Task: estimate the LDA against the same mixture result for Zr2CuSb3 (space group P-4m2) (compare: mixture).
Answer: energy above the competing phase assemblage in the local-density approximation 68 meV per atom

Q: What does LDA against the same mixture give for DyPd₂Bi (space group Fm3̄m, cubic) (compare: mixture)?
A: The energy above the competing phase assemblage in the local-density approximation is 102 meV per atom.

Q: What does LDA against the same mixture give for Ag₂TeO₃ (space group P2₁/c, monoclinic) (compare: mixture)?
A: The energy above the competing phase assemblage in the local-density approximation is 89 meV per atom.

Task: estimate the LDA against the same mixture result for RhIr₃B (space group P3m1, trigonal) (compare: mixture).
Answer: energy above the competing phase assemblage in the local-density approximation 64 meV per atom

Task: estimate the LDA against the same mixture result for Zr₈P₇ (space group Fm3̄m, cubic) (compare: mixture).
Answer: energy above the competing phase assemblage in the local-density approximation 98 meV per atom

Task: estimate the LDA against the same mixture result for CuGe₂P₂ (space group I4₁/amd, tetragonal) (compare: mixture).
Answer: energy above the competing phase assemblage in the local-density approximation 48 meV per atom

Task: estimate the LDA against the same mixture result for Nd₃ZrSb₅ (space group P6₃/mcm, hexagonal) (compare: mixture).
Answer: energy above the competing phase assemblage in the local-density approximation -5 meV per atom

Q: What does LDA against the same mixture give for K₂Nb₂Si₃O₁₂ (space group P2₁3, cubic) (compare: mixture)?
A: The energy above the competing phase assemblage in the local-density approximation is 15 meV per atom.